First-principles data

1. amorphous InGaZnO4 of low density (5.53 g/cm³), In atom (neighbours O at 2.08, 2.10, 2.19, 2.20, 2.21 and 2.56 Å; nearest metal In at 3.26 Å), defect-free, quenched sample 5: r²SCAN ΔSCF (remark: not checked against measurements; a learned potential made the glass) In 3d core-level shift (CLS) from the mean In binding energy in the pristine film -0.44 eV